Computed values

| compound | space group | case | method | remark | result |
|---|---|---|---|---|---|
| Al2Au | Fm-3m | C at an interstitial site, C incorporated from CH4 with loss of H2, at its preferred site coordinated to 4 Al and 1 Au | r²SCAN | not checked against measurements | solution energy (without zero-point energy) 4.51 eV; solution energy (with zero-point energy) 3.94 eV |
| an extra Ge atom in amorphous SiO2 | - | charge 0, mean over cells' lowest sites | DD-PBE0 on r²SCAN geometries | not checked against measurements; a learned potential made the glass | solution energy (against a free Ge atom) -0.89 eV |
| one excess K atom in amorphous Si-rich silicon nitride (SiN) hydrogenated to 13 at.% H | - | charge q = +1, EF − E_VBM = Eg/2, mean of the per-cell minimum-energy sites | r²SCAN | not checked against measurements; the glass is a bond-switching model | solution energy (against bulk K) -1.34 eV; solution energy (against a free K atom) -2.19 eV |
| Al3Sc | Pm-3m | W on Al's site | optB86b-vdW on r²SCAN geometries | not checked against measurements | solution energy (against bulk W and bulk Al) 1.33 eV |
| MoP | P-6m2 | interstitial H, most stable site, H next to 3 Mo, H taken from H2 gas | PBEsol on rescaled r²SCAN geometries | not checked against measurements | solution energy (without zero-point energy) 0.39 eV; solution energy (with zero-point energy from r2SCAN) 0.46 eV |
| non-crystalline SiO2 of normal mass density from a bond-switching simulation | - | one N2 molecule, site of lowest insertion energy in one supercell, nearest atom of the unperturbed glass 2.82 Å from its center, tightest contact N–O 2.89 Å | rev-vdW-DF2 on r²SCAN+rVV10 geometries | not checked against measurements; the glass is a bond-switching model | solution energy (from the free gas, negative if bound) -0.17 eV |
| Si44N62H26 model of a-SiN:H with 20% hydrogen content | - | one H2 molecule, most stable site in a single supercell, center 2.37 Å from the nearest unperturbed host atom, shortest guest–host distance d(H–H) = 2.38 Å | PBE0-D3(BJ) on r²SCAN+rVV10 geometries | not checked against measurements; the glass is a bond-switching model | solution energy (from the free gas, negative if bound) -0.19 eV |
| amorphous SiBCN containing 8 atomic percent hydrogen (modeled as Si28B24N54C8H10) | - | one Ar atom, site of lowest insertion energy in one supercell, nearest atom of the unperturbed glass 2.98 Å from its center, tightest contact Ar–H 2.99 Å | r²SCAN on r²SCAN+rVV10 geometries | not checked against measurements; the glass is a bond-switching model | solution energy (from the free gas, negative if bound) -0.05 eV |
| Al3Ni2 | P-3m1 | C bound to the Ni vacancy, C neighboring 4 Al, incl. Ni vacancy formation, μ_C from CH4 with H2 as product, μ_Ni from pure Ni | r²SCAN | not checked against measurements | solution energy (without zero-point energy) 5.28 eV; solution energy (with zero-point energy) 4.68 eV |
| Zn atom inserted into amorphous Al2O3 | - | charge q = +1, EF − E_VBM = Eg/2, mean of the per-cell minimum-energy sites | r²SCAN | not checked against measurements; a learned potential made the glass | solution energy (against bulk Zn) 1.61 eV; solution energy (against a free Zn atom) 0.14 eV |
| an extra Ga atom in hydrogenated amorphous silicon carbonitride (SiCN:H) with 21% H | - | charge 0, mean over cells' lowest sites | HSE06 on r²SCAN geometries | not checked against measurements; the glass is a bond-switching model; the guest binds to a flaw of the glass in some cells; the glass settled further in some cells | solution energy (against a free Ga atom) -2.45 eV |
| AlTi | P4/mmm | C bound to the Al vacancy, C with 4 Ti and 1 Al neighbors, including vacancy formation, C and Al chemical potentials from diamond and pure Al | r²SCAN | not checked against measurements; run without spin, though r2SCAN would give the crystal moments | solution energy (without zero-point energy) 2.08 eV |
| BPSG oxide with atomic ratios B/Si = 3/14 and P/Si = 2/14 (simulation cell Si28B6P4O75) | - | one Cl2 molecule, site of lowest insertion energy in one supercell, nearest atom of the unperturbed glass 2.94 Å from its center, tightest contact Cl–O 2.81 Å | PBE0-D3(BJ) on r²SCAN+rVV10 geometries | not checked against measurements; the glass is a bond-switching model | solution energy (from the free gas, negative if bound) -0.41 eV |
| extra Cu atom in methyl-doped organosilicate glass (SiCOH) at one CH3 to three Si | - | charge q = +2, EF − E_VBM = Eg/2, mean of the per-cell minimum-energy sites | DD-PBE0 on r²SCAN geometries | not checked against measurements; the glass is a bond-switching model | solution energy (against a free Cu atom) 0.55 eV |
| vitreous Al2SiO5 | - | one H2O molecule, site of lowest insertion energy in one supercell, nearest atom of the unperturbed glass 2.22 Å from its center, tightest contact H–O 1.71 Å | r²SCAN+rVV10 | not checked against measurements; a learned potential made the glass; for the intact gas, which may also react with the glass | solution energy (from the free gas, negative if bound) -1.26 eV; zero-point correction to the solution energy 0.14 eV |
| a-SiCN:H with 39 at.% H (modeled as Si36N22C28H54) | - | one Kr atom, site of lowest insertion energy in one supercell, nearest atom of the unperturbed glass 2.97 Å from its center, tightest contact Kr–H 2.97 Å | PBE0-D3(BJ) on r²SCAN+rVV10 geometries | not checked against measurements; the glass is a bond-switching model | solution energy (from the free gas, negative if bound) -0.34 eV |